{"compound": "carbon diselenide", "space_group": "P4_2/mnm", "system": "at a pressure of 1 GPa", "method": "PET-OMat-S+D3(BJ) (machine-learned potential)", "enthalpy difference with respect to the R-3c structure [meV per atom]": 13.59}